| Crystal | Symmetry | System | Theory | Result |
|---|---|---|---|---|
| InSc$_{2}$N$_{3}$ | I4/mmm | +2.4% uniaxial strain along [001], other dimensions held | PBEsol | mean distance to the nearest neighbour 2.236 Å; shortest distance from Sc to its first shell of neighbours 2.225 Å; longest distance from Sc to its first shell of neighbours 2.362 Å |
| Ga$_{4}$As$_{3}$Sb | P3m1 | on the lattice of Al4As3Sb | PBEsol | mean distance to the nearest neighbour 2.487 Å; mean distance from the Ga site to its 4 nearest neighbours 2.514 Å |
| TaC | P-6m2 | on the lattice of WC | PBEsol | mean distance to the nearest neighbour 2.193 Å; mean distance from the Ta site to its 6 nearest neighbours 2.193 Å |
| Li$_{3}$As | P6$_{3}$/mmc | +3% uniaxial strain along [0001], other dimensions held | PBEsol | mean distance to the nearest neighbour 2.576 Å; shortest distance from Li to its first shell of neighbours 2.516 Å; longest distance from Li to its first shell of neighbours 2.864 Å |
| body-centered cubic Nb | - | -3% uniaxial strain along [110], other dimensions held | r²SCAN | mean distance to the nearest neighbour 2.802 Å; shortest distance from Nb to its first shell of neighbours 2.802 Å; longest distance from Nb to its first shell of neighbours 2.859 Å |
| ZrO2 | P42/nmc | +3% biaxial strain in the (001) plane, other dimensions held | PBEsol | mean distance to the nearest neighbour 2.101 Å; shortest distance from O to its first shell of neighbours 2.101 Å; longest distance from O to its first shell of neighbours 2.101 Å |
| LiPGeO$_{4}$ | I-4 | on the lattice of LiBGeO4 | PBEsol | mean distance to the nearest neighbour 1.634 Å; mean distance from the P site to its 4 nearest neighbours 1.528 Å |
| TaIrRh2 | P4/mmm | on the lattice of TaIrCo2 | PBEsol | mean distance to the nearest neighbour 2.611 Å; mean distance from the Rh site to its 12 nearest neighbours 2.618 Å |
| Cu3Au-type Pt$_{3}$Sc | - | +4.5% uniaxial strain along [001], other dimensions held | PBEsol | mean distance to the nearest neighbour 2.795 Å; shortest distance from Pt to its first shell of neighbours 2.795 Å; longest distance from Pt to its first shell of neighbours 2.858 Å |
| NaCl-type ZrB | - | on the lattice of ZrC | PBEsol | mean distance to the nearest neighbour 2.336 Å; mean distance from the B site to its 6 nearest neighbours 2.336 Å |
| K3BrO | Pm-3m | on the lattice of K3AuO | r²SCAN | mean distance to the nearest neighbour 2.831 Å; mean distance from the Br site to its 12 nearest neighbours 3.697 Å |
| BaAg2As2 | I4/mmm | on the lattice of BaPd2As2 | PBEsol | mean distance to the nearest neighbour 2.704 Å; mean distance from the Ag site to its 4 nearest neighbours 2.612 Å |
| L12 ScGa3 | Pm-3m | on the lattice of ScAl3 | PBEsol | mean distance to the nearest neighbour 2.880 Å; mean distance from the Ga site to its 12 nearest neighbours 2.880 Å |
| orthorhombic SiS2 | Ibam | +3.6% uniaxial strain along [100], other dimensions held | PBE+D3(BJ) | mean distance to the nearest neighbour 2.142 Å; shortest distance from S to its first shell of neighbours 2.142 Å; longest distance from S to its first shell of neighbours 2.142 Å |
| ZrTa$_{2}$C$_{3}$ | I4/mmm | on the lattice of Hf2ZrC3 | PBEsol | mean distance to the nearest neighbour 2.275 Å; mean distance from the Ta site to its 6 nearest neighbours 2.305 Å |
| Ca3NSb | Pm-3m | on the lattice of Ca3NBi | PBEsol | mean distance to the nearest neighbour 2.626 Å; mean distance from the Sb site to its 12 nearest neighbours 3.429 Å |
| TiB$_{2}$ | P6/mmm | on the lattice of VB2 | PBEsol | mean distance to the nearest neighbour 1.908 Å; mean distance from the Ti site to its 12 nearest neighbours 2.280 Å |
| antifluorite Rb2S | Fm-3m | +2.4% biaxial strain in the (110) plane, other dimensions held | PBEsol | mean distance to the nearest neighbour 3.354 Å; shortest distance from Rb to its first shell of neighbours 3.354 Å; longest distance from Rb to its first shell of neighbours 3.392 Å |
| LiAg | I4$_{1}$/amd | on the lattice of AgAl | PBEsol | mean distance to the nearest neighbour 2.813 Å; mean distance from the Li site to its 12 nearest neighbours 2.843 Å |
| tetragonal MgH$_{2}$ | - | +6.75% shear strain between [001] and [100] | PBEsol | mean distance to the nearest neighbour 1.923 Å; shortest distance from Mg to its first shell of neighbours 1.923 Å; longest distance from Mg to its first shell of neighbours 1.973 Å |
| Ga2AlPSb2 | I-4m2 | on the lattice of Ga2AlPAs2 | PBEsol | mean distance to the nearest neighbour 2.393 Å; mean distance from the Sb site to its 4 nearest neighbours 2.490 Å |
| TiMoN$_{2}$ | P-6m2 | on the lattice of HfTiN2 | PBEsol | mean distance to the nearest neighbour 2.182 Å; mean distance from the Mo site to its 6 nearest neighbours 2.180 Å |
| B$_{2}$NP | I-42d | +1.5% biaxial strain in the (110) plane, other dimensions held | PBEsol | mean distance to the nearest neighbour 1.717 Å; shortest distance from N to its first shell of neighbours 1.643 Å; longest distance from N to its first shell of neighbours 1.655 Å |
| Ta$_{3}$Nb | P4/mmm | on the lattice of NbMo3 | PBEsol | mean distance to the nearest neighbour 2.738 Å; mean distance from the Ta site to its 8 nearest neighbours 2.738 Å |
| AuTa | P4/mmm | on the lattice of AuCu | PBEsol | mean distance to the nearest neighbour 2.687 Å; mean distance from the Ta site to its 12 nearest neighbours 2.718 Å |
| Zn2SSe | P-4m2 | +4.5% biaxial strain in the (001) plane, other dimensions held | PBEsol | mean distance to the nearest neighbour 2.430 Å; shortest distance from Zn to its first shell of neighbours 2.410 Å; longest distance from Zn to its first shell of neighbours 2.490 Å |
| nickeline (NiAs) | - | +2% biaxial strain in the (11-20) plane, other dimensions held | PBEsol | mean distance to the nearest neighbour 2.446 Å; shortest distance from Ni to its first shell of neighbours 2.446 Å; longest distance from Ni to its first shell of neighbours 2.520 Å |
| RbF | Fm-3m | on the lattice of CsF | PBEsol | mean distance to the nearest neighbour 2.979 Å; mean distance from the Rb site to its 6 nearest neighbours 2.979 Å |
| rhombohedral Sb | R-3m | +2% biaxial strain in the (0001) plane, other dimensions held | PBEsol | mean distance to the nearest neighbour 2.951 Å; shortest distance from Sb to its first shell of neighbours 2.951 Å; longest distance from Sb to its first shell of neighbours 3.363 Å |
| RuCuAg$_{2}$ | P3m1 | on the lattice of Ag2CuAl | PBEsol | mean distance to the nearest neighbour 2.642 Å; mean distance from the Ru site to its 12 nearest neighbours 2.755 Å |
| rutile-type SiO$_{2}$ | - | +2% uniaxial strain along [110], other dimensions held | PBEsol | mean distance to the nearest neighbour 1.769 Å; shortest distance from Si to its first shell of neighbours 1.763 Å; longest distance from Si to its first shell of neighbours 1.861 Å |
| SrS | Fm-3m | on the lattice of CaS | PBEsol | mean distance to the nearest neighbour 2.816 Å; mean distance from the Sr site to its 6 nearest neighbours 2.816 Å |